Calculated properties

HfCoSi2 (Immm) by PBE → largest single-site spin moment (m_max) 0.000 μ_B
Mo3Fe2C (P4_132) by PBE → largest single-site spin moment (m_max) 2.140 μ_B
Ba2CrMnO6 (Fm-3m) by r2SCAN → largest single-site spin moment (m_max) 2.690 μ_B
YCuMn3O8 (P3m1) by r2SCAN → largest single-site spin moment (m_max) 2.970 μ_B
Ti3CoB8 (P6/mmm) by PBE → largest single-site spin moment (m_max) 0.000 μ_B
TiYSc2O6 (R32) by r2SCAN → largest single-site spin moment (m_max) 0.870 μ_B
Cr2PCl (R3m) by SCAN → largest single-site spin moment (m_max) 4.190 μ_B
Cs2Cu2Cl3Br3 (Cm), uniaxial ε_[010] = +1.6%, ε⊥ = 0 by LDA → largest single-site spin moment (m_max) 0.000 μ_B
LiNi2PbF9 (C2/c) by PBE+U → largest single-site spin moment (m_max) 1.830 μ_B
KMn4SbO7 (Cmc21) by r2SCAN → largest single-site spin moment (m_max) 4.420 μ_B
Ba2TiFeO6 (P4/mmm), lattice parameters set to Sr2TiFeO6 values by HSE06 → largest single-site spin moment (m_max) 3.377 μ_B
MnHgSe2 (Cm), +3% uniaxial strain along [001] by PBE → largest single-site spin moment (m_max) 4.117 μ_B, energy relative to the unstrained structure 3.037 meV/atom, longitudinal stress in uniaxial tension (+) or compression (−) 1.209 GPa
KCoF4 (Amm2) by PBE+U → largest single-site spin moment (m_max) 3.270 μ_B
Ba2La2MnO6 (I4/mmm), -1.5% uniaxial deformation along [110] by PBEsol → largest single-site spin moment (m_max) 3.416 μ_B, energy relative to the unstrained structure 1.653 meV/atom, longitudinal stress in uniaxial tension (+) or compression (−) -2.059 GPa
FeZrO3 (R-3) by PBE+U → largest single-site spin moment (m_max) 3.750 μ_B
Fe9Rh3B4 (Pm) by PBE → largest single-site spin moment (m_max) 2.500 μ_B